First-principles data

[LDA] Pca2₁ Hf0.5Zr0.5O2 with 6.25% Er on cation sites, compensated by vacancies on 1.56% of O sites, (001) film at -2% biaxial strain, one quasi-random Hf15Zr15Er2O63 cell, uniform polarization reversal through the tetragonal structure (remark: not checked against measurements): switching barrier = 35.7 meV per formula unit, energy of the reversed state relative to the start, with the dopants left in place = 14.6 meV per formula unit, spontaneous polarization (half the charge switched along c) = 55.7 μC/cm²
[PBEsol] wz-GaN:Li,Zr with 8.33% Li and 16.7% Zr as percentages of all cation sites, stress-free, one quasi-random Ga36Zr8Li4N48 cell, uniform polarization reversal through the layered hexagonal structure (remark: not checked against measurements): switching barrier = 240.8 meV per formula unit, energy of the reversed state relative to the start, with the dopants left in place = 2.6 meV per formula unit, spontaneous polarization (half the charge switched along c) = 121.5 μC/cm²